Q: What does SevenNet-l3i5 (machine-learned potential) give for neutral Ge on the Si site (4-fold site) in ordered Ge0.5Si2.5N4 (space group #166) (28-atom supercell, elemental reference states)?
A: The energy of formation is 2.18 eV.

Task: estimate the PBE result for a neutral Cu vacancy in Ag2CuAl3 (space group #156) (24-atom supercell, elemental reference states).
Answer: energy of formation 0.83 eV

Task: estimate the r2SCAN+rVV10 result for a neutral O interstitial in Mo3CrN4 (space group #164) (32-atom supercell, elemental reference states) (remark: doubtful: it includes the strain energy of another functional's geometry).
Answer: energy of formation 1.42 eV

Q: What does PET-OMAD-S (machine-learned potential) give for a neutral C vacancy in ScTaC2 (space group #194) (32-atom supercell, elemental reference states)?
A: The energy of formation is -0.03 eV.

Q: What does LDA give for neutral Ga on the Sb site in CuAu-ordered In0.5Ga0.5Sb (32-atom supercell, elemental reference states) (remark: doubtful: it includes the strain energy of another functional's geometry)?
A: The energy of formation is 0.89 eV.

Task: estimate the revPBE+D3 result for a neutral N vacancy (site 2 of 4) in Ge2SiN4 (space group #9) (28-atom supercell, elemental reference states) (remark: doubtful: it includes the strain energy of another functional's geometry).
Answer: energy of formation 3.21 eV

Q: What does LDA give for a neutral Pb vacancy in PbSiGe2 (space group #160) (28-atom supercell, elemental reference states) (remark: doubtful: it includes the strain energy of another functional's geometry)?
A: The energy of formation is 2.16 eV.

Q: What does r²SCAN give for neutral Co on the Si site (site 2 of 6) in Co2PtNi3Si6 (space group #6) (24-atom supercell, elemental reference states) (remark: doubtful: it includes the strain energy of another functional's geometry)?
A: The energy of formation is 1.62 eV.